First-principles data

Q: What does RPBE//rev-vdW-DF2 give for the reaction AlCl3* → AlCl2* + Cl* on Al-terminated θ-CuAl2(001) precovered with 2.2 dmap per nm² (1.83 nm² cell, dmap: 1-dimethylamino-2-propoxide) (remark: the surface itself rearranges; the layer rearranges into a higher form than its reference, and a lower one may exist)?
A: The forward activation barrier from the adsorbed reactant is 0.72 eV.

Q: What does optB88-vdW//rev-vdW-DF2 give for BH₂OC(CH₃)(CHC(CH₃)(O))* → BHOC(CH₃)(CHC(CH₃)(O))* + H* on Rh(211) (remark: the same calculation in rev-vdW-DF2 missed its lab check; a lower, chelated state may have been missed)?
A: The forward activation barrier from the adsorbed reactant is 0.24 eV.

Task: estimate the optB88-vdW//rev-vdW-DF2 result for Si₂H₆* → SiH₃SiH₂* + H* on δ-Ni₂Si(100) (b < a < c), Ni-terminated, 5.7 Cl nm⁻² precoverage (1.05 nm² surface supercell) (remark: the same calculation in rev-vdW-DF2 missed its lab check on clean surfaces' barriers; the layer rearranges into a higher form than its reference, and a lower one may exist; it may split as it lands; the barrier may be too high, as the path starts above the reactants' lowest state; the saddle has no imaginary mode on a rigid slab).
Answer: forward activation barrier from the adsorbed reactant 0.66 eV

Q: What does r²SCAN+rVV10//rev-vdW-DF2 give for bromine loss from adsorbed SiBr₃N(CH₃)₂ (SiBr₃N(CH₃)₂* → SiBr₂N(CH₃)₂* + Br*) on the Mo/Si-terminated (110) slab of tetragonal MoSi₂ (remark: the same calculation in rev-vdW-DF2 missed its lab check; an adsorbate has partly split; further bonds break past the saddle)?
A: The forward activation barrier from the adsorbed reactant is 0.14 eV.

Q: What does r²SCAN+rVV10//rev-vdW-DF2 give for the surface reaction SiH₄_ads → SiH₃_ads + H_ads on Mo(321) with 10.8 × 10¹⁴ cm⁻² of preadsorbed F (1.11 nm² surface supercell) (remark: the same calculation in rev-vdW-DF2 missed its lab check on clean surfaces' barriers; the layer rearranges into a higher form than its reference, and a lower one may exist; an adsorbed state may be short-lived; it may split as it lands; the saddle has no imaginary mode on a rigid slab)?
A: The forward activation barrier from the adsorbed reactant is 0.20 eV.

Q: What does optB88-vdW//rev-vdW-DF2 give for decomposition of adsorbed Hf(HF)NF to adsorbed HfNF and adsorbed HF on Hf/N-terminated HfN(100) (remark: the same calculation in rev-vdW-DF2 missed its lab check; freeing the products takes more than this barrier; a reactant or product has no intact minimum)?
A: The forward activation barrier from the adsorbed reactant is 0.35 eV.

Q: What does optB88-vdW//rev-vdW-DF2 give for the surface dissociation step CH₂CHNH₂* + * → CHCHNH₂* + H* on Co/Si-terminated CoSi₂(110) (remark: the same calculation in rev-vdW-DF2 missed its lab check)?
A: The forward activation barrier from the adsorbed reactant is 1.04 eV and the apparent activation energy relative to the gas-phase reactant is -0.51 eV.

Q: What does r²SCAN+rVV10//rev-vdW-DF2 give for the reaction Hf(cyclo[CCHCHCHCH])Cl3* → HfCl3* + cyclo[CCHCHCHCH]* on Si-terminated HfSi(210) (axes b < c < a) (remark: the same calculation in rev-vdW-DF2 missed its lab check; an adsorbate's ring lies on the surface, and has nearly left its metal; the saddle has no imaginary mode on a rigid slab)?
A: The forward activation barrier from the adsorbed reactant is 0.34 eV.

Q: What does rev-vdW-DF2 give for scission of CH₂NH₂* into CH₂* and NH₂* on Al-terminated ZrAl₃ (110) in the D0₂₃ (ZrAl3-type) structure (remark: this method missed its lab check)?
A: The forward activation barrier from the adsorbed reactant is 1.60 eV.

Q: What does r²SCAN+rVV10//rev-vdW-DF2 give for the reaction Ru(dmbd)(CO)3* → Ru(CH3C(CH)C(CH2)CH3)(CO)3* + H* on Ru(0001) precovered with 7.5 NH per nm² (1.59 nm² cell, dmbd: 2,3-dimethylbutadiene) (remark: the same calculation in rev-vdW-DF2 missed its lab check on clean surfaces' barriers; a ligand is bound by another atom than usual; the layer has a lower arrangement that the search missed)?
A: The forward activation barrier from the adsorbed reactant is 1.19 eV.

Task: estimate the r²SCAN+rVV10//rev-vdW-DF2 result for CH₃Cl* → CH₃* + Cl* on the Si-terminated Mo₅Si₃(110) surface (remark: the same calculation in rev-vdW-DF2 missed its lab check).
Answer: forward activation barrier from the adsorbed reactant 0.33 eV and apparent activation energy relative to the gas-phase reactant -0.20 eV

Task: estimate the optB88-vdW//rev-vdW-DF2 result for bond scission in Zr(CH₃O)(CH₃)* to give Zr(CH₃O)* and CH₃* on ZrSi₂(021) with Si termination (axis convention c < a < b) (remark: the same calculation in rev-vdW-DF2 missed its lab check).
Answer: forward activation barrier from the adsorbed reactant 0.22 eV

Task: estimate the optB88-vdW//rev-vdW-DF2 result for the elementary step CH₂CH(O)CCH* + * → CHCCH(CH)O* + H* on Ir(100) (remark: the same calculation in rev-vdW-DF2 missed its lab check).
Answer: forward activation barrier from the adsorbed reactant 0.53 eV

Task: estimate the r²SCAN+rVV10//rev-vdW-DF2 result for the reaction NiCp(NO)* → Ni(cyclo[CCHCHCHCH])(NO)* + H* on Ni/Si-terminated NiSi(111) precovered with 4.3 I per nm² (1.16 nm² surface supercell) (remark: the same calculation in rev-vdW-DF2 missed its lab check on clean surfaces' barriers; the layer rearranges into a higher form than its reference, and a lower one may exist; the barrier may be too high, as the path starts above the reactants' lowest state).
Answer: forward activation barrier from the adsorbed reactant 2.15 eV

Q: What does RPBE//rev-vdW-DF2 give for the reaction AlH(dmap)* → Al(dmap)* + H* on Al-terminated NiAl(100) (dmap: 1-dimethylamino-2-propoxide)?
A: The forward activation barrier from the adsorbed reactant is 0.33 eV.

Q: What does optB88-vdW//rev-vdW-DF2 give for H elimination from adsorbed cyclo[C(CHC)CHCHCHCH] to adsorbed cyclo[C(CHC)CCHCHCH] plus adsorbed H on the Al-terminated Ni₂Al₃(101̄1) surface (remark: the same calculation in rev-vdW-DF2 missed its lab check)?
A: The forward activation barrier from the adsorbed reactant is 1.38 eV.

Task: estimate the rev-vdW-DF2 result for cyclo[C(CH₃)(SiCl)CHCHCHCH](ad) → CH3C5H4(ad) + SiCl(ad) on PtSi(011) (Si-terminated, axes b < a < c) (remark: this method missed its lab check; the surface itself rearranges).
Answer: forward activation barrier from the adsorbed reactant 0.54 eV

Q: What does RPBE//rev-vdW-DF2 give for the reaction Ti(N(CH3)2)2Cl2* → Ti(N(CH3)2)Cl2* + N(CH3)2* on Si-terminated C54-TiSi2(111) precovered with 13.9 H per nm² (1.36 nm² surface supercell) (remark: the surface itself rearranges; the layer rearranges into a higher form than its reference, and a lower one may exist; may include a further rebuilding of the surface; getting through the layer probably has a higher barrier; the reactant is unbound in this method, so this means little)?
A: The forward activation barrier from the adsorbed reactant is 1.52 eV.

Q: What does optB88-vdW//rev-vdW-DF2 give for the dissociation step Al(CH₃)₃(a) → Al(CH₃)₂(a) + CH₃(a) on the Al-terminated Al₃Ta(110) slab with extra Al preadsorbed at an areal density of 17.2 nm⁻² (1.4 nm² surface supercell) (remark: the same calculation in rev-vdW-DF2 missed its lab check on clean surfaces' barriers; the surface itself rearranges)?
A: The forward activation barrier from the adsorbed reactant is 0.16 eV, the activation energy of the reverse reaction from the separately adsorbed products is 0.21 eV and the apparent activation energy relative to the gas-phase reactant is -0.63 eV.

Task: estimate the r²SCAN+rVV10//rev-vdW-DF2 result for the reaction RuCp2* → Ru(Cp)* + (Cp)* on Al-terminated RuAl(100) precovered with 3.1 CH3CH(CH2)CH3 per nm² (1.61 nm² cell) (remark: the same calculation in rev-vdW-DF2 missed its lab check on clean surfaces' barriers; DFT didn't follow the whole path).
Answer: forward activation barrier from the adsorbed reactant 2.83 eV and apparent activation energy relative to the gas-phase reactant 2.11 eV

Q: What does RPBE//rev-vdW-DF2 give for Pt(C₂H₅)F₅* → PtF₅* + C₂H₅* on Pt(111) (remark: only an estimate, as no saddle converged)?
A: The forward activation barrier from the adsorbed reactant is 2.04 eV.

Q: What does optB88-vdW//rev-vdW-DF2 give for the reaction Co(Me-amd)2* → Co(CH3NC(CH3)NCH2)(Me-amd)* + H* on Co/Si-terminated CoSi(100) precovered with 10.2 H per nm² (1.56 nm² cell, Me-amd: N,N'-dimethylacetamidinate) (remark: the same calculation in rev-vdW-DF2 missed its lab check on clean surfaces' barriers; the barrier may be far too high, as the path may not begin at the reactant's lowest pose)?
A: The forward activation barrier from the adsorbed reactant is 2.13 eV.

Task: estimate the rev-vdW-DF2 result for the reaction Cu(hfac)(vtms)* → Cu(hfac)* + vtms* on Al/Cu-terminated η2-CuAl(001) (axes b < c < a) (hfac: hexafluoroacetylacetonate, vtms: vinyltrimethylsilane, SiC5H12) (remark: this method missed its lab check; it probably has a faster way to split; only an estimate, as no saddle converged).
Answer: forward activation barrier from the adsorbed reactant 0.61 eV and apparent activation energy relative to the gas-phase reactant -3.07 eV

Q: What does r²SCAN+rVV10//rev-vdW-DF2 give for the reaction TaH3(cyclo[CCHCHCHCH])(Cp)* → TaH3(Cp)* + cyclo[CCHCHCHCH]* on N-terminated ε-TaN(10-11) (remark: the same calculation in rev-vdW-DF2 missed its lab check; an adsorbate's ring lies on the surface, and has nearly left its metal; the saddle has no imaginary mode on a rigid slab; the barrier may be too low, as DFT didn't follow the whole path)?
A: The forward activation barrier from the adsorbed reactant is 1.45 eV.